{"compound": "InGaZnO4 in the amorphous phase", "system": "O atom (bonded to 1 In, 1 Ga and 1 Zn; 3.38 Å from the defect) at interstitial H (charge -1; as a hydroxyl; nearest metals Ga at 2.5 Å, Ga at 2.5 Å, Zn at 2.6 Å, Zn at 3.0 Å and In at 3.3 Å)", "method": "r2SCAN meta-GGA", "remark": "not checked against measurements; a learned potential made the glass; it may ionize in a larger cell; metals trap two of the electrons, and in HSE06 such forms are almost never as stable as charge +1; includes a lasting rearrangement of the glass; without the cell's charged background, about 0.2 eV higher per unit of positive charge; with the core hole its sign may differ", "initial-state O 1s binding-energy shift (relative to its element's mean in the defect-free film) [eV]": -0.32, "initial-state O 1s binding-energy shift (relative to the same atom without the defect) [eV]": -0.47}